Simulation summary

Compound & Space group & System & Functional & Remark & Result & observed \\
\hline
ordered Hf$_{0.5}$Zr$_{0.5}$ZnGa$_{2}$ & #139 & under biaxial strain of +1% in the (110) plane & r²SCAN & - & lattice constant a 5.742 Å; c 8.032 Å; density 8.520 g cm⁻³; nearest-neighbor distance averaged over all atoms 2.844 Å; shortest Hf–neighbor distance in the first coordination shell 2.844 Å; longest Hf bond length in the first coordination shell 2.871 Å & - \\
Nb$_{2}$Cr$_{3}$Mo & #166 & - & HISS & - & average volume per atom 14.3 Å^3/atom & - \\
SnBeS$_{2}$ & #166 & external pressure of 1.5 GPa & GGA-PBEsol & - & DOS near E$_{F}$ (about ±0.2 eV) 0.193 states/eV per atom; average Fermi velocity 5.556 10⁵ m/s & - \\
Mg5Pd4Fe & P4/mmm & - & MACE-MPA-0 (machine-learned potential) & doubtful: it relaxed to a cell whose proportions differ from the given one's by over 8% & average volume per atom 15.9 Å^3/atom & - \\
NaRhBr$_{6}$ & #148 & - & SevenNet-l3i5 (machine-learned potential) & - & frequency of the lowest Γ-point optical mode (negative values denote imaginary frequencies) 29.50 cm-1 & - \\
SeO$_{2}$ & #1 & - & optB88-vdW & - & formation energy -0.50 eV atom⁻¹ & SeO2 (P42/mbc): formation enthalpy = -230.1 kJ/mol (298 K) \\
Fe2CoNi4 & Imm2 & - & PET-OMat-S (machine-learned potential) & - & bulk modulus K 175 GPa & - \\
TiGeSe & #129 & - & PBEsol+DMFT & - & calculated band gap E$_{g}$ 0.00 eV & - \\
InAl4P4Sb & R3m & +3% biaxial strain in the (0001) plane & PET-OMAD-S (machine-learned potential) & - & elastic strain energy 17.75 meV atom⁻¹; mean in-plane normal stress in the tension-positive convention 3.935 GPa & - \\
Ni$_{5}$RuAl$_{6}$ & #65 & - & r²SCAN & - & average volume per atom 12.0 Å^3/atom & - \\
NiFe$_{3}$O$_{6}$ & #65 & - & MS0 & - & DOS near E$_{F}$ (about ±0.2 eV) 0.160 states/eV per atom; spin polarisation near the Fermi level -15.65 %; largest on-site spin moment 4.025 Bohr magnetons & - \\
InSiTe$_{3}$ & - & two-dimensional crystal, -3% in-plane biaxial strain & GLLB-SC & - & electron effective mass m* 0.36 m_0 & - \\
NbCr$_{4}$Al$_{3}$ & #123 & - & PBEsol+DMFT & - & calculated band gap E$_{g}$ 0.00 eV & - \\
Rh$_{3}$Pt & #139 & - & PBEsol+DMFT & - & long-time d-shell moment in the paramagnet (maximum over sites) 0.148 Bohr magnetons; maximum equal-time d-shell moment 1.313 Bohr magnetons; mass enhancement factor 1.195 & - \\
BaSn$_{2}$O$_{3}$ & #15 & external pressure of 2 GPa & r²SCAN & - & average volume per atom 20.0 Å^3/atom & - \\
In$_{2}$MnZnF$_{6}$ & #225 & -3% uniaxial deformation along [110] & HSE & - & calculated band gap E$_{g}$ 3.62 eV & - \\